Simulation summary

3C-silicon carbide, Cu_Si center, net spin 2 μB at charge -1 and 1 μB at charge -2 by DFT-HSE06 (remark: the spin is unsure; such barriers missed their lab check, and real ones can be far lower) → Marcus activation energy for electron capture by the defect in charge state -1 0.00 eV